r²SCAN+rVV10 run on monolayer of SnSe isostructural with SnS, uniaxial strain ε = +4% (zigzag), other in-plane axis fixed, optimized from a polar initial guess (remark: not checked against measurements) finished: length of the shortest Sn–Se bond at the 5-coordinated Sn site = 2.69 angstrom, longest Sn–Se bond distance at the 5-coordinate Sn site = 3.42 angstrom